Calculated properties

Q: What does r2SCAN on HSE06 geometries give for Ta on Al's site in wurtzite AlN in P63mc (charge +1, spin 1/2, about Cs symmetry, nucleus: N with 3 Al at 1.91 Å and 1 Ta at 2.08 Å, 2.08 Å from the atom with the most spin)?
A: The e²Qq/h (¹⁴N) is -0.49 MHz and the spin density integrated over the atom's Voronoi cell is 0.060 electrons.

Task: estimate the r2SCAN on HSE06 geometries result for an yttrium monovacancy next to nitrogen at the oxygen position (V_Y–N_O) in cubic Y₂O₃ in Ia3̄ (charge -3, spin 1/2, on the Y site with 6 O at a mean 2.28 Å, about C1 symmetry, nucleus: N with 3 Y at 2.22 to 2.31 Å, part of the defect and with the most spin).
Answer: e²Qq/h (¹⁴N) 6.71 MHz and spin density integrated over the atom's Voronoi cell 0.895 electrons

Q: What does r2SCAN on HSE06 geometries give for a fluorine interstitial next to tin at the gallium position (Fᵢ–Sn_Ga) in GaN (charge +1, spin 1/2, about C1 symmetry, nucleus: N with 3 Ga at 1.89 to 1.95 Å and 1 F at 2.16 Å, with the most spin)?
A: The e²Qq/h (¹⁴N) is 3.86 MHz and the spin density integrated over the atom's Voronoi cell is 0.791 electrons.

Q: What does r2SCAN on HSE06 geometries give for a hydrogen interstitial next to carbon at the boron position (Hᵢ–C_B) in zinc-blende BN (charge +1, spin 1/2, about C3v symmetry, nucleus: N with 4 B at 1.53 to 1.57 Å, 3.69 Å from the atom with the most spin, mean of 3 alike)?
A: The e²Qq/h (¹⁴N) is 0.14 MHz and the spin density integrated over the atom's Voronoi cell is 0.008 electrons.

Q: What does r2SCAN on HSE06 geometries give for C on N's site next to N on O's site in Si2N2O in Cmc21 (charge -1, spin 1/2, about C1 symmetry, nucleus: N with 2 Si at 1.62 Å, part of the defect, 2.76 Å from the atom with the most spin)?
A: The e²Qq/h (¹⁴N) is 0.84 MHz and the spin density integrated over the atom's Voronoi cell is 0.106 electrons.

Task: estimate the r2SCAN on HSE06 geometries result for tantalum at the zirconium position next to nitrogen at the oxygen position (Ta_Zr–N_O) in m-ZrO₂ (charge +1, spin 1/2, on the O site with 3 Zr at a mean 2.09 Å, about C1 symmetry, nucleus: N with 1 Ta at 2.03 Å and 2 Zr at 2.18 to 2.25 Å, part of the defect and with the most spin) (remark: this charge is never the stable one).
Answer: e²Qq/h (¹⁴N) 6.04 MHz and spin density integrated over the atom's Voronoi cell 0.817 electrons

Q: What does r2SCAN on HSE06 geometries give for titanium at the silicon position next to a silicon-on-nitrogen antisite (Ti_Si–Si_N) in beta-Si₃N₄ in P6₃/m (charge +2, spin 3/2, on the N site with 3 Si at a mean 1.74 Å, about Cs symmetry, nucleus: N with 3 Si at 1.72 to 1.76 Å, 3.34 Å from the atom with the most spin, mean of 2 alike) (remark: the ground state is unsure)?
A: The e²Qq/h (¹⁴N) is -2.32 MHz and the spin density integrated over the atom's Voronoi cell is 0.041 electrons.